Q: What does DFT-PBEsol give for Ca₃Fe₂O₅F₂ (I4/mmm, tetragonal) (remark: doubtful: two programs disagree under PBEsol)?
A: The density of states within about 0.4 eV of the Fermi energy is 0.406 states/eV per atom.